Formula & Functional & Shortest distance to an Nb atom at the bottom of the step [Å] & net Bader charge at the bottom of the step [e] & Magnitude of the Hirshfeld spin moment at the step's foot [Bohr magnetons] \\
\hline
single Sn adatom at a densely packed step edge of Nb(110) & PBEsol & 2.83 & -0.50 & 0.00 \\